Calculated properties

Q: What does HSE06+D3 give for neutral Va_{S} in enargite-type Cu₃SbS₄?
A: The total magnetic moment difference (cell with one vacancy minus perfect cell) is 0.00 μB.

Task: estimate the r2SCAN meta-GGA result for neutral Va_{Si} in orthorhombic Ho₄Ge₃Si [No. 25] (remark: 4f moments left out).
Answer: total magnetic moment difference (cell with one vacancy minus perfect cell) 0.00 μB

Task: estimate the r2SCAN meta-GGA result for a neutral Ag vacancy in Y3AgS [Pnma].
Answer: total magnetic moment difference (cell with one vacancy minus perfect cell) 0.97 μB

Q: What does r2SCAN meta-GGA give for a neutral Co vacancy in CeFeCo [Imma]?
A: The total magnetic moment difference (cell with one vacancy minus perfect cell) is -0.24 μB.

Q: What does r2SCAN meta-GGA give for neutral Va_{In} in monoclinic In₆Se₇ [No. 11]?
A: The total magnetic moment difference (cell with one vacancy minus perfect cell) is 0.00 μB.

Q: What does r2SCAN+rVV10 give for neutral Va_{Si} in monoclinic BeSiO₃ [No. 4]?
A: The total magnetic moment difference (cell with one vacancy minus perfect cell) is 0.00 μB.

Q: What does r2SCAN meta-GGA give for a neutral Tl vacancy in HoTl [Pm-3m] (remark: 4f moments left out)?
A: The total magnetic moment difference (cell with one vacancy minus perfect cell) is 0.00 μB.

Q: What does r2SCAN meta-GGA give for neutral Va_{O} in monoclinic Mn₂Ge₃O₈ [No. 12]?
A: The total magnetic moment difference (cell with one vacancy minus perfect cell) is 0.00 μB.

Task: estimate the r2SCAN meta-GGA result for neutral Va_{Mg} in rhombohedral HgMg₄S₅ [No. 160] (remark: unsure).
Answer: total magnetic moment difference (cell with one vacancy minus perfect cell) 0.00 μB

Q: What does r2SCAN+U give for neutral Va_{O} in monoclinic CoYB₅O₁₀ [No. 14]?
A: The total magnetic moment difference (cell with one vacancy minus perfect cell) is 0.00 μB.

Task: estimate the r2SCAN meta-GGA result for neutral Va_{S} in orthorhombic AgSc₄S₂ [No. 63].
Answer: total magnetic moment difference (cell with one vacancy minus perfect cell) 0.00 μB

Q: What does r2SCAN meta-GGA give for neutral Va_{Ag} in trigonal Ag₂CaS₂ [No. 164]?
A: The total magnetic moment difference (cell with one vacancy minus perfect cell) is 0.00 μB.

Q: What does r2SCAN meta-GGA give for neutral Va_{Cu} in monoclinic PtCuS₂ [No. 12]?
A: The total magnetic moment difference (cell with one vacancy minus perfect cell) is 0.00 μB.

Task: estimate the r2SCAN meta-GGA result for neutral Va_{O} in Ti₂LiO₄ spinel.
Answer: total magnetic moment difference (cell with one vacancy minus perfect cell) -0.45 μB

Task: estimate the r2SCAN+rVV10 result for neutral Va_{Zn} in monoclinic Zn₃SeS₂ [No. 9].
Answer: total magnetic moment difference (cell with one vacancy minus perfect cell) 1.36 μB

Task: estimate the r2SCAN meta-GGA result for a neutral Ca vacancy in Ca11Pt4In9 [Cmmm].
Answer: total magnetic moment difference (cell with one vacancy minus perfect cell) 0.00 μB